First-principles data

According to DFT-r2SCAN, Co$_{10}$Ni$_3$Si$_{30}$ (R$\bar{3}$m) has a theoretical density of 4.62 g/cc, an E$_{compound}$ − E$_{competing}$ phases of 33 meV atom⁻¹, a cohesive energy of 5.03 eV/atom and a density of states at the Fermi energy of 0.27 per eV per atom.

At the r2SCAN+rVV10 level, RaBa(O$_2$)$_2$ (P2$_1$/m) shows a theoretical density of 6.91 g/cc, an E$_{compound}$ − E$_{competing}$ phases of 25 meV atom⁻¹ and a cohesive energy of 4.60 eV/atom.

According to DFT-r2SCAN, CaGe$_{38}$TcTe$_8$Se$_{32}$ (P1) (remark: the magnetic order is undecided) has a site magnetic moment (max.) of 3.51 μ_B, a spontaneous magnetization of 0.03 T and an energetic preference for ferromagnetism over the lowest-lying alternative ordering of 0.0 meV per magnetic atom.

At the r2SCAN+rVV10 level, PaO(BO$_3$) (Amm2) shows a theoretical density of 5.61 g/cc, an E$_{compound}$ − E$_{competing}$ phases of 46 meV atom⁻¹ and a cohesive energy of 7.39 eV/atom.